Simulation summary

SnCo$_2$Y (space group Fm-3m)
functional: PBEsol+SOC
density of states within about 0.2 eV of the Fermi level: 0.483 states/eV per atom
largest spin moment on one atom: 0.641 μB
largest orbital moment on one atom, in size: 0.034 μB

BaPdAs (space group P-6m2), lattice fixed to that of LiBaAs
functional: DFT-PBEsol
density of states within about 0.2 eV of the Fermi level: 0.790 states/eV per atom
mean Fermi velocity: 3.474 10⁵ m/s
shear modulus (Hill average): 23.86 GPa
Young's modulus (Hill average): 62.32 GPa
elastic constant C11: 94.55 GPa
elastic constant C12: 45.74 GPa

Ti2Ru5Ir (space group Amm2)
functional: r2SCAN+D3(BJ)-ATM
density of states within about 0.2 eV of the Fermi level: 1.045 states/eV per atom

BeMgSbH (space group P3m1)
functional: LAK
density of states within about 0.2 eV of the Fermi level: 0.108 states/eV per atom